DFT results

[OFR2] manganese disulfide (MnS2) [Pm], neutral H interstitial defect, Mn-rich limit, 24-atom supercell (remark: doubtful: it includes the strain energy of another functional's geometry): E_f = 0.27 eV
[HSE] MoPt3Ni3 [P63/m], neutral Mo vacancy defect, 28-atom supercell, referenced to the pure elements (remark: doubtful: it includes the strain energy of another functional's geometry): E_f = 2.51 eV
[GGA-PBEsol] Ir4Ga3Al [P4/mmm], neutral H interstitial, 32-atom cell, from the pure elements: E_f = 0.92 eV
[r²SCAN] Ru5Rh [P-6m2], neutral Ru vacancy defect (site 1 of 3), Rh-rich limit, 54-atom supercell: E_f = 2.75 eV
[r²SCAN] Hf3GaC [Cmcm], neutral C vacancy, 30-atom cell, from the pure elements: E_f = 3.10 eV
[r²SCAN] Mg2Ni3Si Laves phase, neutral Mg antisite on the Ni site, 24-atom supercell, referenced to the pure elements: E_f = 1.67 eV
[TM] La2Au4GaSi3 [P-4m2], neutral La vacancy defect, 30-atom supercell, referenced to the pure elements (remark: doubtful: it includes the strain energy of another functional's geometry): E_f = 5.17 eV
[HSE] Ta3NiS6 [P6322], neutral Ni antisite on the S site, 40-atom supercell, referenced to the pure elements (remark: doubtful: it includes the strain energy of another functional's geometry): E_f = 3.04 eV